First-principles data

Compound; Case; Functional; Remark; Result
amorphous ternary oxide containing indium and zinc in a mole ratio of 5 to 1; "In atom (with a share of the trapped electrons; neighbours O at 2.13, 2.22, 2.25 and 2.27 Å; nearest metal In at 3.02 Å; 1.81 Å from the defect) at an O vacancy (charge 0; the missing O was bonded to 3 In; nearest metals In at 1.8 Å, In at 1.9 Å, In at 2.2 Å, Zn at 3.4 Å and Zn at 3.5 Å)"; HSE06 on r²SCAN geometries; "such values missed their lab check, which had only other elements; a learned potential made the glass; it may ionize in a larger cell; includes a lasting rearrangement of the glass"; "¹¹⁵In quadrupole coupling C_Q (eQV_zz/h) -162 MHz; η (EFG) 0.29"
amorphous In-Ga-Zn-O (In:Ga:Zn = 3:2:1); "In atom (bonded to 5 O and 1 H; to 6 O without the defect; 2.23 Å from the defect) at interstitial H (charge -1; as H on metal; nearest metals In at 1.8 Å, In at 2.2 Å, Ga at 3.0 Å, Zn at 3.6 Å and In at 3.7 Å)"; r2SCAN; "such values missed their lab check, which had only other elements; a learned potential made the glass; usually not the lowest form at this charge; includes a lasting rearrangement of the glass"; "¹¹⁵In quadrupole coupling C_Q (eQV_zz/h) -233 MHz; η (EFG) 0.30"
amorphous In-Ga-Zn oxide (In:Ga:Zn = 4:1:1); In atom (bonded to 5 O at 2.07 to 2.26 Å), defect-free, quenched sample 7; LAK on r²SCAN geometries; "such values missed their lab check, which had only other elements; a learned potential made the glass"; ¹¹⁵In quadrupole coupling C_Q (eQV_zz/h) -135 MHz
amorphous In-Ga-Zn oxide (In:Ga:Zn = 5:1:3); "In atom (bonded to 5 O and 1 H; to 5 O without the defect; 1.93 Å from the defect) at an O vacancy with one H 3.7 Å away (charge +1; as H on metal; the missing O was bonded to 3 In and 1 Zn; the metals nearest to the vacant site are Zn at 1.6 Å, In at 2.1 Å, In at 2.6 Å, Zn at 3.0 Å and In at 3.0 Å)"; HSE06 on r²SCAN geometries; "such values missed their lab check, which had only other elements; a learned potential made the glass"; ¹¹⁵In quadrupole coupling C_Q (eQV_zz/h) 129 MHz